Simulation summary

## the aqueous cleavage of the Si-N bond of Si(OH)3-NH2 (a cluster model of silicon nitride) by water, 4 further explicit waters, in pure water, associative path
ωB97M-V/C-PCM//B3LYP-D4 results
remark: this method missed its lab check; the change with temperature is unreliable; ωB97M-V's Si-N barriers are far below those from measured etch rates
log₁₀(k$_{TST}$/s⁻¹) per bond (pure H₂O, 80 °C): 2.6
log₁₀(k$_{TST}$/s⁻¹) per bond (pure H₂O, 160 °C): 2.5

## aqueous-phase silicon–oxygen bond cleavage by HF$_{2}$⁻ in hydrogen silsesquioxane modeled as the SiH$_{2}$(OH)–OSiH$_{3}$ cluster, 1 M etchant, 3 more waters treated explicitly, associative channel
r2SCAN-D4/SMD//B3LYP-D4 results
remark: this method missed its lab check; the change with temperature is unreliable
per-bond log10 TST rate (rate in s⁻¹) for 1 M etchant at T = 80 °C: 5.5

## cleavage of the Si–Si bond in the Si cluster model Si(OH)$_{2}$F-SiH$_{3}$ by aqueous HF$_{2}$⁻, 1 M etchant, 3 more waters treated explicitly, associative channel
LC-ωPBE-D3(BJ)/SMD//B3LYP-D4 results
remark: this method missed its lab check; the change with temperature is unreliable
per-bond log10 TST rate (rate in s⁻¹) for 1 M etchant at T = 80 °C: -1.6

## F⁻ attack on Si(OH)$_{3}$–OB(OH)$_{2}$ with Si–O bond rupture in water (molecular model of borosilicate glass), 1 M etchant, 3 more waters treated explicitly, associative channel
LC-ωPBE-D3(BJ)/SMD//B3LYP-D4 results
remark: this method missed its lab check; the change with temperature is unreliable
per-bond log10 TST rate (rate in s⁻¹) for 1 M etchant at T = 80 °C: 2.7